Relaxed structures from a DFT study of Mo on Al's site in Al2O3 (R-3c)

They can include metastable forms and reference structures, such as a clean host or a free molecule. Learned potentials proposed many of the starting structures, and made any amorphous part.

A periodic cell (Al75MoO114, charge +2, net moment 1 μB), relaxed in HSE06:
190
Lattice="4.7596 10.9917 -4.3321 7.1393 -9.6178 -4.3321 -11.8989 -1.374 -4.3321" pbc="T T T"
Al 0.004 0.004 -11.093
Al 0.013 -2.759 -10.603
Al -2.375 1.391 -10.605
Al 2.379 1.375 -10.589
O -3.112 -2.862 -9.751
O -0.718 -1.263 -9.755
O -3.307 0.009 -9.757
O -0.923 4.126 -9.755
O -3.11 5.386 -9.752
O -3.114 -5.381 -9.749
O -0.927 -4.116 -9.741
O 1.652 -2.865 -9.748
O 4.031 -1.266 -9.744
O 1.46 -0.005 -9.747
O 6.215 -0.003 -9.746
O -0.726 1.262 -9.748
O 4.027 1.259 -9.742
O -3.106 2.861 -9.746
O 1.652 2.859 -9.746
Al -2.375 -1.365 -9.049
Al -4.773 -5.498 -8.91
Al 0.005 -5.497 -8.91
Al 2.388 -1.385 -8.909
Al 7.136 -1.378 -8.907
Al 4.759 2.745 -8.902
Al -4.756 2.762 -8.911
Al 0.005 2.76 -8.917
Al -2.402 6.869 -8.904
Al -2.392 -4.158 -8.456
Al -4.791 0.025 -8.46
Al 0.045 0.015 -8.453
Al -4.758 -8.239 -8.419
Al 2.393 -4.131 -8.436
Al 4.755 -0.001 -8.417
Al 9.519 0 -8.426
Al -2.38 4.148 -8.445
Al 2.383 4.103 -8.419
Al -4.763 8.245 -8.422
O -3.839 -9.615 -7.582
O -6.411 -8.353 -7.584
O -1.66 -8.353 -7.577
O -4.031 -6.751 -7.58
O 0.726 -6.761 -7.58
O -6.216 -5.487 -7.583
O -1.457 -5.488 -7.578
O 3.309 -5.506 -7.591
O 0.743 -4.252 -7.592
O -4.026 -4.225 -7.576
O 5.488 -4.23 -7.585
O -6.443 -2.642 -7.589
O -1.628 -2.619 -7.594
O 3.101 -2.639 -7.583
O 7.867 -2.633 -7.584
O -3.876 -1.422 -7.607
O 0.908 -1.376 -7.574
O 5.68 -1.373 -7.581
O 10.441 -1.372 -7.582
O -6.406 -0.117 -7.576
O -1.653 -0.063 -7.619
O 3.101 -0.116 -7.579
O 7.87 -0.112 -7.581
O -4.013 1.46 -7.565
O 0.727 1.49 -7.576
O 5.487 1.485 -7.581
O 10.246 1.485 -7.582
O -6.205 2.739 -7.578
O 3.305 2.743 -7.577
O 8.064 2.749 -7.587
O -1.436 2.791 -7.601
O -4.021 3.997 -7.58
O 0.737 4.013 -7.579
O 5.49 4.006 -7.578
O -6.41 5.604 -7.581
O -1.65 5.617 -7.587
O 3.113 5.599 -7.575
O -3.842 6.866 -7.585
O 0.926 6.87 -7.582
O -6.413 8.13 -7.586
O -1.672 8.135 -7.574
O -4.038 9.731 -7.578
Al -7.14 -6.864 -6.751
Al -4.856 -2.807 -6.751
Al 9.521 -2.752 -6.761
Al 7.135 1.377 -6.763
Al -2.352 1.503 -6.786
Al -2.382 -6.87 -6.736
Al 2.378 -6.868 -6.737
Al 0.084 -2.799 -6.746
Al 4.756 -2.748 -6.747
Al -7.142 1.373 -6.737
Al 2.386 1.374 -6.736
Al -4.757 5.49 -6.747
Al -0.002 5.494 -6.736
Al 4.765 5.486 -6.728
Al -2.401 9.616 -6.721
Al -4.754 -5.512 -6.257
Al 0 -5.515 -6.256
Al 4.76 -5.491 -6.254
Al -7.16 -1.367 -6.258
Al 2.389 -1.363 -6.256
Al 7.124 -1.377 -6.268
Mo -2.412 -1.348 -6.258
Al -9.517 2.749 -6.257
Al -4.774 2.744 -6.254
Al 4.759 2.75 -6.256
Al 0.028 2.763 -6.258
Al -2.382 6.867 -6.256
Al 7.138 6.871 -6.258
Al 2.375 -9.619 -6.222
Al 2.38 6.868 -6.235
O 4.031 -9.731 -5.421
O 1.651 -8.131 -5.414
O 6.409 -8.131 -5.419
O -0.924 -6.872 -5.411
O 3.836 -6.872 -5.425
O -3.105 -5.612 -5.41
O 1.65 -5.609 -5.418
O 6.409 -5.607 -5.412
O -5.492 -4.013 -5.411
O -0.722 -3.996 -5.425
O 4.027 -4.01 -5.42
O -3.288 -2.815 -5.421
O -8.064 -2.745 -5.416
O 1.457 -2.746 -5.415
O 6.214 -2.746 -5.415
O -10.249 -1.484 -5.415
O -5.479 -1.504 -5.418
O -0.696 -1.471 -5.391
O 4.028 -1.487 -5.42
O -7.868 0.115 -5.409
O -3.151 0.065 -5.398
O 1.652 0.118 -5.412
O 6.412 0.115 -5.413
O -10.441 1.377 -5.413
O -5.681 1.363 -5.407
O -0.952 1.366 -5.431
O 3.84 1.375 -5.413
O -7.866 2.638 -5.413
O -3.103 2.612 -5.414
O 1.656 2.636 -5.409
O 6.416 2.642 -5.414
O -5.485 4.228 -5.419
O -0.727 4.229 -5.417
O 4.035 4.234 -5.41
O -3.301 5.49 -5.421
O 1.457 5.496 -5.412
O 6.218 5.499 -5.412
O -0.728 6.756 -5.419
O 4.031 6.759 -5.416
O 1.649 8.359 -5.42
O 6.408 8.358 -5.421
O 3.833 9.619 -5.422
Al 4.76 -8.24 -4.578
Al 2.385 -4.133 -4.572
Al -9.524 0 -4.57
Al 4.751 -0.003 -4.58
Al -2.372 4.139 -4.572
Al 2.384 4.126 -4.569
Al 4.761 8.243 -4.579
Al -2.347 -4.183 -4.527
Al -4.864 -0.008 -4.499
Al 0.037 0.051 -4.535
Al 2.378 -6.87 -4.09
Al 0.024 -2.767 -4.055
Al 4.742 -2.757 -4.105
Al -7.167 1.388 -4.085
Al 2.395 1.386 -4.087
Al 0.003 5.497 -4.089
Al 4.764 5.492 -4.088
Al -4.805 -2.774 -4.047
Al -2.364 1.435 -4.031
O 3.11 -5.384 -3.253
O -1.65 -2.857 -3.263
O 3.098 -2.861 -3.255
O -4.039 -1.275 -3.267
O -1.473 0.007 -3.271
O -4.032 1.249 -3.258
O 0.925 -4.134 -3.246
O 0.721 -1.253 -3.25
O -6.238 0.003 -3.234
O 3.298 0.005 -3.247
O 0.728 1.272 -3.249
O -1.635 2.881 -3.241
O 3.113 2.864 -3.245
O 0.928 4.127 -3.246
O 3.114 5.383 -3.247
Al -2.383 -1.376 -2.399
Al 2.379 -1.374 -2.405
Al 0.014 2.762 -2.392
Al 0.002 0.002 -1.905

A periodic cell (Al75MoO114, charge +3), relaxed in HSE06:
190
Lattice="4.7596 10.9917 -4.3321 7.1393 -9.6178 -4.3321 -11.8989 -1.374 -4.3321" pbc="T T T"
Al -0.002 -0.002 -11.071
Al 0.004 -2.747 -10.594
Al -2.376 1.376 -10.586
Al 2.363 1.374 -10.573
O -0.915 -4.127 -9.753
O 1.656 -2.864 -9.752
O 4.036 1.259 -9.754
O -3.107 5.393 -9.753
O -3.102 -5.386 -9.748
O -3.108 -2.863 -9.747
O -0.727 -1.263 -9.747
O 4.037 -1.27 -9.749
O -3.305 0.001 -9.737
O 1.457 -0.003 -9.745
O 6.214 -0.01 -9.743
O -0.733 1.259 -9.736
O -3.106 2.862 -9.747
O 1.648 2.863 -9.737
O -0.924 4.128 -9.748
Al -4.76 -5.499 -8.91
Al 0.021 -5.481 -8.916
Al -2.376 -1.379 -8.945
Al 2.378 -1.378 -8.906
Al 7.145 -1.392 -8.889
Al 0.003 2.75 -8.91
Al -4.757 2.754 -8.945
Al 4.741 2.752 -8.889
Al -2.403 6.881 -8.916
Al -4.761 -8.239 -8.41
Al -2.361 -4.147 -8.447
Al 2.391 -4.119 -8.427
Al -4.759 0 -8.435
Al 0.005 -0.006 -8.427
Al 4.753 -0.004 -8.396
Al 9.526 -0.003 -8.396
Al 2.377 4.118 -8.41
Al -2.367 4.151 -8.447
Al -4.768 8.252 -8.427
O -3.843 -9.622 -7.58
O -6.414 -8.353 -7.58
O -1.695 -8.352 -7.563
O -4.036 -6.759 -7.574
O 0.747 -6.788 -7.602
O -6.213 -5.482 -7.574
O -1.443 -5.517 -7.59
O 3.309 -5.505 -7.588
O -4.01 -4.26 -7.594
O 0.739 -4.254 -7.588
O 5.488 -4.226 -7.58
O -1.641 -2.658 -7.596
O -6.412 -2.613 -7.566
O 3.11 -2.637 -7.584
O 7.872 -2.634 -7.58
O -3.853 -1.387 -7.553
O 0.921 -1.381 -7.585
O 5.686 -1.373 -7.576
O 10.446 -1.376 -7.581
O -6.414 -0.091 -7.553
O -1.67 -0.124 -7.566
O 3.105 -0.115 -7.581
O 7.868 -0.109 -7.582
O -4.011 1.478 -7.553
O 0.715 1.482 -7.574
O 5.491 1.485 -7.582
O 10.245 1.489 -7.576
O -6.197 2.738 -7.566
O 3.302 2.744 -7.58
O 8.06 2.747 -7.582
O -1.445 2.78 -7.594
O -4.016 4.03 -7.596
O 0.732 4.007 -7.574
O 5.487 4.006 -7.576
O -6.404 5.61 -7.585
O -1.64 5.631 -7.59
O 3.115 5.604 -7.58
O 0.941 6.83 -7.563
O -3.824 6.889 -7.588
O -6.41 8.134 -7.584
O -1.634 8.163 -7.602
O -4.026 9.741 -7.588
Al -4.744 -2.823 -6.816
Al -7.212 1.398 -6.816
Al -2.322 1.425 -6.816
Al -7.14 -6.864 -6.749
Al -2.4 -6.857 -6.717
Al 2.371 -6.82 -6.698
Al 0.03 -2.766 -6.749
Al 4.759 -2.745 -6.739
Al 9.525 -2.75 -6.749
Al 2.375 1.37 -6.749
Al 7.139 1.374 -6.739
Al -4.759 5.531 -6.749
Al 0 5.472 -6.717
Al 4.762 5.496 -6.739
Al -2.418 9.585 -6.698
Al -4.763 -5.515 -6.261
Al -0.015 -5.497 -6.255
Al -2.334 -1.476 -6.331
Al -7.251 -1.363 -6.331
Al 2.379 -1.377 -6.261
Al 7.139 -1.378 -6.254
Al -9.534 2.761 -6.261
Al -4.694 2.839 -6.331
Al 0.019 2.755 -6.261
Al 4.756 2.75 -6.254
Al -2.371 6.858 -6.255
Al 7.137 6.873 -6.261
Al 4.768 -5.481 -6.241
Al 2.388 6.855 -6.241
Al 2.38 -9.618 -6.081
O 4.041 -9.728 -5.411
O 1.644 -8.124 -5.411
O 6.41 -8.128 -5.418
O -0.925 -6.872 -5.418
O 3.832 -6.872 -5.422
O -3.114 -5.602 -5.412
O 1.642 -5.609 -5.416
O 6.415 -5.606 -5.405
O -5.49 -3.974 -5.426
O -0.734 -4.01 -5.425
O 4.028 -4.008 -5.413
O -8.064 -2.729 -5.425
O -3.34 -2.744 -5.406
O 1.451 -2.75 -5.42
O 6.217 -2.742 -5.404
O -10.245 -1.481 -5.425
O -0.744 -1.497 -5.425
O 4.03 -1.486 -5.415
O -5.538 -1.401 -5.396
O -3.157 0.026 -5.396
O -7.846 0.143 -5.406
O 1.643 0.108 -5.421
O 6.413 0.115 -5.405
O -10.434 1.377 -5.412
O -5.583 1.375 -5.396
O -0.952 1.355 -5.426
O 3.834 1.375 -5.415
O -7.836 2.62 -5.426
O -3.093 2.602 -5.406
O 1.647 2.632 -5.416
O 6.412 2.633 -5.405
O -5.471 4.226 -5.425
O -0.73 4.226 -5.412
O 4.036 4.232 -5.404
O -3.299 5.492 -5.425
O 1.457 5.492 -5.405
O 6.217 5.498 -5.415
O -0.725 6.757 -5.418
O 4.034 6.759 -5.413
O 1.652 8.362 -5.422
O 6.412 8.362 -5.42
O 3.841 9.627 -5.416
Al 4.772 -8.23 -4.557
Al -2.359 -4.142 -4.566
Al 2.377 -4.117 -4.573
Al -9.547 -0.007 -4.566
Mo -4.76 0 -4.569
Al 0.002 -0.026 -4.584
Al 4.753 0 -4.613
Al -2.372 4.15 -4.566
Al 2.377 4.124 -4.578
Al 4.765 8.244 -4.573
Al 2.379 -6.862 -4.064
Al -4.742 -2.889 -4.053
Al -0.003 -2.759 -4.095
Al 4.752 -2.749 -4.095
Al -7.27 1.43 -4.053
Al 2.349 1.371 -4.115
Al -2.266 1.46 -4.053
Al 0.005 5.496 -4.078
Al 4.762 5.504 -4.095
O 0.921 -4.122 -3.252
O -1.663 -2.861 -3.256
O 3.104 -2.854 -3.253
O 0.706 -1.261 -3.256
O -1.493 0 -3.27
O 3.278 0.003 -3.263
O 0.704 1.261 -3.258
O 3.075 2.855 -3.262
O 3.108 -5.379 -3.249
O -4.058 -1.291 -3.236
O -6.228 0.039 -3.236
O -3.992 1.253 -3.236
O -1.626 2.896 -3.231
O 0.924 4.127 -3.242
O 3.119 5.374 -3.242
Al -2.332 -1.391 -2.366
Al 2.349 -1.391 -2.417
Al 0.021 2.759 -2.385
Al 0.006 0.014 -1.923

A periodic cell (Al75MoO114, charge +2, net moment 1 μB), relaxed in HSE06:
190
Lattice="4.7596 10.9917 -4.3321 7.1393 -9.6178 -4.3321 -11.8989 -1.374 -4.3321" pbc="T T T"
Al 0.002 0 -11.072
Al 0.004 -2.746 -10.594
Al -2.376 1.376 -10.586
Al 2.373 1.375 -10.581
O -0.919 -4.122 -9.752
O 1.654 -2.859 -9.751
O 4.038 1.261 -9.753
O -3.112 5.385 -9.751
O -3.106 -5.382 -9.749
O -3.108 -2.861 -9.75
O -0.726 -1.261 -9.75
O 4.036 -1.266 -9.747
O -3.304 0.001 -9.742
O 1.459 0 -9.746
O 6.217 -0.003 -9.745
O -0.73 1.261 -9.739
O -3.108 2.859 -9.745
O 1.652 2.86 -9.741
O -0.925 4.121 -9.748
Al -4.76 -5.495 -8.908
Al 0.011 -5.48 -8.912
Al -2.377 -1.377 -8.942
Al 2.379 -1.375 -8.906
Al 7.144 -1.387 -8.895
Al 0.005 2.749 -8.909
Al -4.761 2.753 -8.927
Al 4.746 2.753 -8.892
Al -2.403 6.869 -8.914
Al -4.758 -8.239 -8.413
Al -2.371 -4.14 -8.442
Al 2.387 -4.115 -8.428
Al -4.76 -0.003 -8.433
Al 0.006 -0.003 -8.427
Al 4.755 -0.001 -8.403
Al 9.525 -0.001 -8.401
Al -2.374 4.138 -8.439
Al 2.378 4.12 -8.416
Al -4.765 8.248 -8.427
O -3.837 -9.619 -7.58
O -6.411 -8.354 -7.579
O -1.67 -8.352 -7.571
O -4.031 -6.759 -7.576
O 0.739 -6.771 -7.59
O -6.216 -5.491 -7.58
O -1.449 -5.504 -7.585
O 3.31 -5.494 -7.586
O -4.02 -4.249 -7.59
O 0.737 -4.245 -7.586
O 5.49 -4.224 -7.581
O -1.637 -2.654 -7.598
O -6.417 -2.632 -7.583
O 3.109 -2.634 -7.584
O 7.871 -2.634 -7.582
O -3.845 -1.388 -7.565
O 0.922 -1.377 -7.584
O 5.686 -1.371 -7.58
O 10.445 -1.373 -7.582
O -6.411 -0.109 -7.57
O -1.662 -0.121 -7.574
O 3.106 -0.111 -7.582
O 7.868 -0.109 -7.582
O -4.017 1.477 -7.56
O 0.719 1.483 -7.574
O 5.49 1.486 -7.582
O 10.248 1.489 -7.576
O -6.205 2.748 -7.583
O 3.302 2.746 -7.58
O 8.062 2.748 -7.581
O -1.447 2.77 -7.59
O -4.021 4.017 -7.583
O 0.731 4.006 -7.576
O 5.488 4.008 -7.577
O -6.407 5.611 -7.585
O -1.647 5.618 -7.586
O 3.112 5.607 -7.581
O 0.931 6.841 -7.574
O -3.833 6.879 -7.587
O -6.41 8.134 -7.585
O -1.649 8.143 -7.589
O -4.025 9.735 -7.585
Al -4.763 -2.8 -6.786
Al -7.167 1.387 -6.778
Al -2.335 1.416 -6.801
Al -7.141 -6.866 -6.745
Al -2.389 -6.862 -6.726
Al 2.374 -6.823 -6.71
Al 0.028 -2.762 -6.747
Al 4.759 -2.742 -6.741
Al 9.524 -2.748 -6.747
Al 2.378 1.372 -6.743
Al 7.139 1.375 -6.738
Al -4.761 5.516 -6.746
Al -0.002 5.48 -6.726
Al 4.76 5.496 -6.739
Al -2.406 9.592 -6.707
Al -4.761 -5.516 -6.261
Al -0.011 -5.497 -6.257
Al -2.336 -1.47 -6.333
Al -7.212 -1.374 -6.305
Al 2.38 -1.374 -6.261
Al 7.139 -1.377 -6.256
Al 4.757 2.75 -6.253
Al -9.524 2.758 -6.26
Al -4.731 2.806 -6.298
Al 0.017 2.754 -6.258
Al -2.374 6.862 -6.259
Al 7.135 6.871 -6.261
Al 4.769 -5.48 -6.243
Al 2.383 6.858 -6.248
Al 2.386 -9.609 -6.115
O 4.041 -9.729 -5.407
O 1.647 -8.122 -5.408
O 6.41 -8.128 -5.417
O -0.924 -6.87 -5.415
O 3.836 -6.864 -5.415
O -3.111 -5.607 -5.414
O 1.645 -5.605 -5.416
O 6.416 -5.605 -5.406
O -5.494 -4.013 -5.422
O -0.732 -4.009 -5.422
O 4.028 -4.006 -5.414
O -8.071 -2.745 -5.423
O -3.325 -2.749 -5.414
O 1.453 -2.747 -5.419
O 6.216 -2.745 -5.412
O -10.247 -1.483 -5.421
O -5.556 -1.505 -5.412
O -0.741 -1.492 -5.425
O 4.029 -1.485 -5.419
O -7.859 0.126 -5.406
O -3.128 0.051 -5.434
O 1.646 0.11 -5.418
O 6.414 0.113 -5.412
O -10.436 1.377 -5.413
O -5.684 1.409 -5.442
O -0.945 1.363 -5.418
O 3.835 1.374 -5.415
O -7.863 2.64 -5.419
O -3.099 2.606 -5.4
O 1.649 2.633 -5.412
O 6.413 2.633 -5.409
O -5.479 4.238 -5.421
O -0.731 4.228 -5.413
O 4.033 4.234 -5.411
O -3.301 5.496 -5.422
O 1.456 5.492 -5.41
O 6.217 5.498 -5.417
O -0.726 6.757 -5.418
O 4.032 6.76 -5.416
O 1.654 8.358 -5.417
O 6.407 8.359 -5.421
O 3.84 9.626 -5.417
Al 4.771 -8.23 -4.559
Al -2.369 -4.136 -4.57
Al 2.377 -4.117 -4.573
Al -9.533 -0.005 -4.57
Mo -4.72 -0.015 -4.573
Al 0.004 -0.018 -4.581
Al 4.757 -0.001 -4.597
Al 2.382 4.124 -4.574
Al -2.377 4.15 -4.569
Al 4.762 8.244 -4.574
Al 2.38 -6.862 -4.07
Al -4.766 -2.86 -4.081
Al -0.004 -2.757 -4.094
Al 4.753 -2.752 -4.097
Al -7.223 1.424 -4.086
Al 2.365 1.374 -4.101
Al 0.006 5.496 -4.083
Al 4.761 5.502 -4.096
Al -2.281 1.461 -4.044
O 0.92 -4.122 -3.253
O -1.66 -2.86 -3.254
O 3.102 -2.858 -3.254
O 0.71 -1.26 -3.255
O -1.489 0.002 -3.266
O 3.286 0 -3.256
O 0.711 1.262 -3.254
O 3.097 2.857 -3.253
O 3.107 -5.38 -3.249
O -4.053 -1.32 -3.225
O -6.213 0.03 -3.238
O -3.987 1.285 -3.212
O -1.624 2.899 -3.23
O 0.928 4.126 -3.244
O 3.115 5.381 -3.248
Al -2.343 -1.391 -2.371
Al 2.359 -1.386 -2.414
Al 0.024 2.761 -2.386
Al 0.006 0.011 -1.923

A periodic cell (Al75MoO114, charge +2, net moment 1 μB), relaxed in HSE06:
190
Lattice="4.7596 10.9917 -4.3321 7.1393 -9.6178 -4.3321 -11.8989 -1.374 -4.3321" pbc="T T T"
Al 0.004 0.001 -11.095
Al 0.012 -2.762 -10.604
Al -2.375 1.388 -10.6
Al 2.381 1.373 -10.588
O -3.114 -2.869 -9.755
O -0.719 -1.263 -9.757
O -3.302 0.003 -9.751
O -0.922 4.124 -9.751
O -3.107 5.386 -9.751
O -3.115 -5.384 -9.747
O -0.924 -4.125 -9.747
O 1.65 -2.864 -9.746
O 4.033 -1.266 -9.744
O 1.459 -0.009 -9.745
O 6.217 -0.002 -9.747
O -0.726 1.259 -9.745
O 4.028 1.258 -9.742
O -3.105 2.861 -9.747
O 1.65 2.856 -9.744
Al -2.375 -1.383 -9.048
Al -4.774 -5.498 -8.909
Al 0.007 -5.507 -8.916
Al 2.39 -1.385 -8.911
Al 7.137 -1.376 -8.91
Al 4.761 2.742 -8.901
Al -4.756 2.76 -8.909
Al 0.001 2.756 -8.911
Al -2.392 6.87 -8.904
Al -2.39 -4.169 -8.453
Al -4.785 0.028 -8.456
Al 0.038 0.014 -8.46
Al -4.758 -8.24 -8.416
Al 2.402 -4.136 -8.444
Al 4.754 -0.002 -8.42
Al 9.519 -0.001 -8.425
Al -2.379 4.141 -8.437
Al 2.382 4.102 -8.419
Al -4.759 8.244 -8.422
O -3.837 -9.617 -7.581
O -6.41 -8.355 -7.581
O -1.657 -8.356 -7.576
O -4.031 -6.75 -7.578
O 0.727 -6.768 -7.578
O -6.216 -5.488 -7.583
O -1.453 -5.497 -7.576
O 3.309 -5.503 -7.587
O 0.755 -4.275 -7.6
O -4.026 -4.221 -7.574
O 5.487 -4.229 -7.584
O -1.608 -2.66 -7.619
O -6.434 -2.64 -7.591
O 3.092 -2.639 -7.579
O 7.867 -2.634 -7.585
O -3.834 -1.403 -7.593
O 0.891 -1.378 -7.564
O 5.678 -1.374 -7.581
O 10.442 -1.373 -7.582
O -6.404 -0.117 -7.578
O -1.673 -0.055 -7.607
O 3.094 -0.118 -7.577
O 7.869 -0.113 -7.581
O -4.026 1.477 -7.575
O 0.722 1.484 -7.576
O 5.485 1.48 -7.579
O 10.247 1.484 -7.581
O -6.211 2.743 -7.579
O 3.303 2.741 -7.576
O 8.065 2.746 -7.583
O -1.446 2.778 -7.589
O -4.024 4.004 -7.583
O 0.735 4.01 -7.579
O 5.49 4.002 -7.578
O -6.409 5.606 -7.584
O -1.647 5.616 -7.586
O 3.117 5.602 -7.58
O -3.838 6.868 -7.585
O 0.933 6.871 -7.581
O -6.411 8.129 -7.587
O -1.663 8.135 -7.578
O -4.035 9.73 -7.578
Al 0.097 -2.837 -6.786
Al 9.52 -2.754 -6.76
Al 7.135 1.374 -6.76
Al -2.383 1.486 -6.751
Al -4.755 5.493 -6.75
Al -7.138 -6.867 -6.746
Al -2.383 -6.876 -6.736
Al 2.379 -6.868 -6.736
Al -4.846 -2.797 -6.746
Al 4.753 -2.748 -6.746
Al -7.139 1.375 -6.735
Al 2.379 1.376 -6.736
Al 0 5.495 -6.737
Al 4.764 5.476 -6.724
Al -2.392 9.618 -6.728
Al -4.755 -5.51 -6.256
Al -0.001 -5.528 -6.257
Al 4.758 -5.493 -6.255
Al -7.156 -1.365 -6.256
Mo -2.341 -1.36 -6.258
Al 2.383 -1.36 -6.253
Al 7.123 -1.381 -6.271
Al -9.518 2.747 -6.256
Al 4.759 2.745 -6.256
Al -4.777 2.751 -6.256
Al 0.017 2.762 -6.258
Al -2.378 6.869 -6.258
Al 7.144 6.866 -6.253
Al 2.378 -9.617 -6.234
Al 2.38 6.866 -6.237
O 4.034 -9.73 -5.419
O 1.651 -8.132 -5.412
O 6.409 -8.13 -5.413
O -0.925 -6.875 -5.408
O 3.835 -6.87 -5.419
O -3.104 -5.612 -5.412
O 1.646 -5.607 -5.416
O 6.407 -5.607 -5.411
O -5.487 -4.011 -5.414
O -0.721 -3.981 -5.43
O 4.025 -4.009 -5.421
O -3.306 -2.784 -5.391
O -8.062 -2.747 -5.418
O 1.433 -2.741 -5.413
O 6.211 -2.747 -5.415
O -10.247 -1.487 -5.414
O -5.48 -1.499 -5.425
O 4.024 -1.486 -5.418
O -0.749 -1.426 -5.398
O -7.869 0.113 -5.411
O -3.174 0.132 -5.42
O 1.641 0.116 -5.407
O 6.417 0.112 -5.409
O -10.442 1.378 -5.409
O -5.688 1.372 -5.41
O -0.943 1.374 -5.417
O 3.838 1.371 -5.412
O -7.87 2.635 -5.413
O -3.109 2.64 -5.411
O 1.653 2.634 -5.409
O 6.416 2.638 -5.416
O -5.485 4.231 -5.423
O -0.725 4.234 -5.415
O 4.033 4.231 -5.412
O -3.3 5.496 -5.42
O 1.459 5.495 -5.414
O 6.218 5.496 -5.412
O -0.726 6.758 -5.421
O 4.032 6.758 -5.419
O 1.654 8.358 -5.422
O 6.409 8.357 -5.425
O 3.836 9.617 -5.421
Al 4.758 -8.24 -4.575
Al 2.391 -4.138 -4.572
Al -9.522 0.001 -4.569
Al 4.756 -0.005 -4.578
Al -2.37 4.14 -4.571
Al 2.382 4.126 -4.57
Al 4.763 8.241 -4.577
Al -2.354 -4.18 -4.534
Al -4.829 0.001 -4.526
Al 0.045 0.093 -4.499
Al 2.379 -6.874 -4.088
Al -4.789 -2.76 -4.054
Al 4.745 -2.756 -4.104
Al -7.158 1.379 -4.086
Al 2.406 1.39 -4.085
Al 0.003 5.497 -4.09
Al 4.763 5.492 -4.087
Al 0.045 -2.793 -4.03
Al -2.38 1.426 -4.047
O 3.112 -5.386 -3.252
O -1.637 -2.851 -3.271
O 3.096 -2.861 -3.259
O -4.03 -1.265 -3.262
O 0.717 -1.255 -3.258
O -1.465 0.013 -3.266
O 0.932 -4.147 -3.241
O -6.227 -0.001 -3.243
O 3.3 0.003 -3.247
O -4.033 1.258 -3.249
O 0.741 1.278 -3.233
O -1.639 2.876 -3.241
O 3.115 2.865 -3.245
O 0.927 4.126 -3.245
O 3.112 5.383 -3.25
Al -2.38 -1.371 -2.399
Al 2.382 -1.374 -2.404
Al 0.008 2.766 -2.389
Al 0.001 0.004 -1.889
